Computed values

monoclinic ordered Zr<sub>0.75</sub>Ti<sub>0.25</sub>Si (Pm, No. 6)
functional: DFT-LDA
near-Fermi-level density of states (DOS, window half-width ≈ 0.4 eV): 0.358 states/eV per atom

tetragonal CoPtSi<sub>4</sub> (P4/mmm, No. 123), substitutional zinc on the cobalt site, 1 in 4
functional: DFT-LDA
near-Fermi-level density of states (DOS, window half-width ≈ 0.4 eV): 0.261 states/eV per atom

hexagonal TiMo<sub>3</sub>N<sub>4</sub> (P-6m2, No. 187), substitutional sulfur on the nitrogen site (next to 3 Mo and 3 Ti), 25% S
functional: DFT-LDA
near-Fermi-level density of states (DOS, window half-width ≈ 0.4 eV): 0.442 states/eV per atom

TiSSe (P3m1)
functional: optB88-vdW
near-Fermi-level density of states (DOS, window half-width ≈ 0.4 eV): 0.263 states/eV per atom

Si7C (C2/m), neutral Si vacancy (site 1 of 7), 32-atom cell
functional: GGA-PBEsol
near-Fermi-level density of states (DOS, window half-width ≈ 0.4 eV): 0.151 states/eV per atom

Nb3CN2 (Amm2)
functional: GGA-PBE
remark: doubtful: the average over energy may be far from the value at the Fermi level itself, and can even change the other way
near-Fermi-level density of states (DOS, window half-width ≈ 0.4 eV): 0.418 states/eV per atom

W4Ge3Si5 (Pm), neutral Si-on-W antisite (site 1 of 4), 24-atom cell
functional: GGA-PBE
near-Fermi-level density of states (DOS, window half-width ≈ 0.4 eV): 0.296 states/eV per atom

Zr2CN (P4/mmm)
functional: r2SCAN+SOC
near-Fermi-level density of states (DOS, window half-width ≈ 0.4 eV): 0.228 states/eV per atom

ZrZn2Ga (P4/mmm), neutral Ga vacancy, 32-atom cell
functional: GGA-PBEsol
near-Fermi-level density of states (DOS, window half-width ≈ 0.4 eV): 0.428 states/eV per atom

rhombohedral Ti<sub>3</sub>HfCN<sub>3</sub> (R3m, No. 160), substitutional niobium on the titanium site (site 1 of 3), under +4.5% of biaxial strain in the (0001) plane, 1 in 12
functional: r²SCAN
near-Fermi-level density of states (DOS, window half-width ≈ 0.4 eV): 0.358 states/eV per atom

cubic Hf<sub>4</sub>CN<sub>3</sub> (Pm-3m, No. 221), neutral nitrogen antisite on the carbon site, 32-atom cell
functional: GGA-PBE
near-Fermi-level density of states (DOS, window half-width ≈ 0.4 eV): 0.292 states/eV per atom

rhombohedral InBP<sub>2</sub> (R3m, No. 160), substitutional sulfur on the phosphorus site (4-fold site), 1 in 14
functional: GGA-PBEsol
near-Fermi-level density of states (DOS, window half-width ≈ 0.4 eV): 0.190 states/eV per atom